Computed values

perovskite YbVO3 by r²SCAN+U → ΔHf -3.10 eV atom⁻¹
orthorhombic LaIn2 (Imma, #74) by r2SCAN → ΔHf -0.67 eV atom⁻¹
tetragonal rhenium(IV) fluoride (I4/mmm, #139) by r²SCAN+rVV10 → ΔHf -2.17 eV atom⁻¹
orthorhombic RbMnFeS3 (C2221, #20) by r2SCAN → ΔHf -1.02 eV atom⁻¹
monoclinic AgSbI4 (P2/m, #10) by r²SCAN+rVV10 → ΔHf -0.32 eV atom⁻¹
hexagonal tantalum(III) bromide (P-62m, #189) by r²SCAN+rVV10 → ΔHf -0.91 eV atom⁻¹
TlSb (F-43m) by r2SCAN → ΔHf 0.08 eV atom⁻¹
trigonal LuCuSe2 (P3m1, #156) by r²SCAN+rVV10 → ΔHf -1.35 eV atom⁻¹
monoclinic CaP2N4 (P21, #4) by r2SCAN → ΔHf -1.04 eV atom⁻¹
monoclinic Cu2Mn3O8 (C2/m, #12) by r2SCAN → ΔHf -1.61 eV atom⁻¹
monoclinic Ag4Mg2Ni3O8 (P2/m, #10) by r2SCAN → ΔHf -1.22 eV atom⁻¹
orthorhombic Cs4Ag2F13 (Cmmm, #65) by r2SCAN → ΔHf -1.89 eV atom⁻¹